DFT results

PET-OMAD-S (machine-learned potential) run on MgZnSi2Sb4 (No. 82) finished: elastic modulus C44 = 31.95 GPa, maximum zone-centre vibrational frequency of the computational cell = 333.7 cm^-1, polycrystalline Poisson's ratio ν (Hill average) = 0.296, isotropic aggregate V_P = 4.187 km s⁻¹, aggregate shear-wave velocity V_S = 2.254 km s⁻¹, θ_D from elastic constants = 245.4 K
PET-OMAD-S (machine-learned potential) run on rutile-type SiO2 finished: elastic modulus C44 = 236.2 GPa, polycrystalline Poisson's ratio ν (Hill average) = 0.208, isotropic aggregate V_P = 11.43 km s⁻¹, aggregate shear-wave velocity V_S = 6.936 km s⁻¹, θ_D from elastic constants = 1147 K; vs measured: C44 = 258 GPa (stishovite, Brillouin scattering), Poisson's ratio = 0.217 (stishovite), longitudinal speed of sound = 11.771 km/s (stishovite, single crystal, 298 K, Hill average from single-crystal constants, Brillouin scattering), transverse speed of sound = 7.16 km/s (stishovite, 300 K), Debye temperature = 1217 K (stishovite, from elastic constants, from room-temperature mean sound velocity)
DFT-PBEsol run on AgCuZnSiTe4 (No. 82) finished: elastic modulus C44 = 29.32 GPa, polycrystalline Poisson's ratio ν (Hill average) = 0.328, isotropic aggregate V_P = 3.756 km s⁻¹, aggregate shear-wave velocity V_S = 1.901 km s⁻¹, θ_D from elastic constants = 210.3 K
PET-OMAD-S (machine-learned potential) run on Ti3Pt3Ge2Si (No. 119) finished: elastic modulus C44 = 80.94 GPa, polycrystalline Poisson's ratio ν (Hill average) = 0.329, isotropic aggregate V_P = 5.000 km s⁻¹, aggregate shear-wave velocity V_S = 2.525 km s⁻¹, θ_D from elastic constants = 327.6 K